1. BaRa2Al3Si3H3 (space group R3): PET-MAD-S 1.6 (machine-learned potential) Hill-averaged shear modulus GH 29.74 GPa, Young's modulus E in the Hill approximation 73.42 GPa, elastic tensor component C11 100.5 GPa, elastic tensor component C12 24.50 GPa, elastic tensor component C13 26.92 GPa, elastic tensor component C33 64.51 GPa
2. PtVTi₂N (space group P4/mmm, tetragonal), (110)-plane biaxial strain: -1.5%: OFR2 calculated band-gap energy 0.00 eV
3. NiCo₂Ge (space group P4/mmm, tetragonal): GGA-PBEsol (remark: doubtful: it relaxed to a cell whose proportions differ from the given one's by over 8%) incompressibility 220 GPa
4. Hf8Pd4As3P (space group Cm): r²SCAN average nearest-neighbor distance at the 9-coordinate Pd site 2.777 Å